Simulation summary

r2SCAN+rVV10 run on TlAgCuBr3 (P21/m) finished: effective hole mass parallel to b = 1.9 m0
r²SCAN run on Ca2HfTiN4 (P2/m) finished: hole effective mass mh* at 5° from [100] = 0.33 m0, effective hole mass parallel to b = 0.40 m0, hole effective mass mh* at 5° from the (001) normal = 0.93 m0